Computed values

formula; measured; theory; formation energy from the elements [eV atom⁻¹]
rocksalt titanium nitride; formation enthalpy = -80.5 kcal/mol (face-centred cubic); SCAN; -1.9